{"compound": "amorphous InGaZnO4", "system": "O atom (neighbours Ga at 1.84 Å (which has 4 O), Zn at 1.88 Å (4 O), In at 2.16 Å (6 O); 2.37 Å from the defect) at interstitial H (charge 0; as H on metal; nearest metals Zn at 2.0 Å, Ga at 2.3 Å, Ga at 2.5 Å, Zn at 2.6 Å and Zn at 2.7 Å)", "method": "HSE06 on r2SCAN geometries", "remark": "a learned potential made the glass; the structure isn't a minimum in HSE06; this form is never the stable one in HSE06", "A_iso(¹⁷O) [MHz]": -29.3, "smallest-magnitude principal value of the ¹⁷O hyperfine tensor [MHz]": -10.5, "intermediate-magnitude principal component of the oxygen-17 hyperfine interaction [MHz]": -10.9, "principal ¹⁷O HFCC (largest in magnitude) [MHz]": -66.4}